film of TiAl on ZnS(001); r2SCAN; specific interface energy γi: -0.05 J m-2
film of Sm on InGaP2(110); r2SCAN; specific interface energy γi: -3.25 J m-2
film of Zr2Cu on ZnSe(001); r2SCAN; specific interface energy γi: -0.46 J m-2
film of PtSi on AlGaAs2(001); r2SCAN; specific interface energy γi: 0.60 J m-2
TiN on 3C-SiC(110); r2SCAN; specific interface energy γi: 1.61 J m-2
film of Ni2Si on BAs(001); r2SCAN; specific interface energy γi: 1.46 J m-2
Sc3RuC4 on BP(001); r2SCAN; specific interface energy γi: 0.17 J m-2
film of ErAu2 on AlP(001); r2SCAN; specific interface energy γi: 0.54 J m-2
film of ZrNi2Si2 on Si(110); r2SCAN; specific interface energy γi: 1.30 J m-2
film of Sc3CoC4 on 4H-SiC(0001); r2SCAN; specific interface energy γi: 1.41 J m-2
film of Nb4N5 on InP(001); r2SCAN; specific interface energy γi: 1.52 J m-2
YAg on diamond(110); r2SCAN; specific interface energy γi: 3.04 J m-2
film of ScNiSi on β-Ga2O3(001); r2SCAN; specific interface energy γi: -1.54 J m-2
BeCu on BeTe(110); r2SCAN; specific interface energy γi: 1.64 J m-2
Lu on BP(110); r2SCAN; specific interface energy γi: -1.80 J m-2
film of Dy on ZnTe(001); r2SCAN; specific interface energy γi: -2.04 J m-2